Computed values

PBEsol run on Nb3Cu (P4/nmm) finished: volume = 16.2 Å³/atom
PBEsol run on double perovskite Ba2UZnO6, ε_biax = +4.5% in the (001) plane, all other strains zero finished: energy relative to the unstrained cell = 40.26 meV/atom, mean in-plane stress, positive in tension = 8.317 GPa
r2SCAN run on La2MnPd3P4 (P-4m2) (remark: not the ground state; without LO-TO splitting) finished: highest zone-center phonon frequency = 306 cm-1
PBEsol run on Mn5PtCo6 (Cmmm) finished: net magnetic moment = 1.77 μB/atom
PBEsol+DMFT run on Rh3Cu2Ag2 (Cmcm) finished: computed band gap = 0.00 eV
BEEF-vdW run on FeIr3Ga4 (Im-3m) finished: volume = 13.9 Å³/atom
PET-OMat-S (machine-learned potential) run on Cu6InSn (P-6m2), (0001) in-plane biaxial strain of -0.75% finished: volume = 14.2 Å³/atom
r2SCAN+rVV10 run on Hf3Ir5 (Pbam) (remark: doubtful: it includes the strain energy of another functional's geometry) finished: formation energy = -0.98 eV/atom